## orthorhombic Hf1 O2 in Pca2_1, orthorhombic, F_O-Ti_Hf pair, global-minimum configuration found for each charge state
DD-r²SCAN results
remark: its two charges lie on unlike sites or axes; not checked against measurements
transition level ε(0/+) measured from the VBM: 3.67 eV
∂(ε(+1/0) − E_VBM)/∂P: 17 meV/GPa
pressure coefficient of the depth of the (+1/0) charge transition level below the conduction band edge: -6 meV/GPa

## beta-SiC, Pd_i
r²SCAN with HSE06 band edges results
remark: a lower state may be missing; less sure for a partly filled d or f shell
transition level ε(+/2+) measured from the VBM: 0.45 eV
transition level ε(+/2+) measured down from the CBM: 1.77 eV
transition level ε(0/+) measured from the VBM: 1.13 eV
transition level ε(0/+) measured down from the CBM: 1.09 eV